Compound & Symmetry & Case & Theory & Remark & Result \\
\hline
4H-SiC & P63mc & Be on Si's site next to Cl on C's site, 4H polytype, charge -1, on the Si site with 4 C at 1.88 to 1.89 Å and the C site with 4 Si at 1.88 to 1.90 Å, atom: Cl with 3 Si at 2.20 to 2.64 Å and 1 Be at 2.22 Å, part of the defect & HSE06 ΔSCF on r2SCAN geometries & such values missed their lab check, which had only other elements & Cl 2p XPS chemical shift vs. Cl on the C site (q = +3) -2.32 eV \\
2H-MoS2 & P63/mmc & pair made of a substitutional Cl impurity at the S site and a substitutional Se impurity at the S site, 2H polytype, at the measured lattice, charge +1, atom: Cl with 3 Mo at 2.46 Å, part of the defect & PBEsol ΔSCF on r2SCAN geometries & such values missed their lab check, which had only other elements & Cl 2p XPS chemical shift vs. Cl on the S site (q = +1) 0.04 eV \\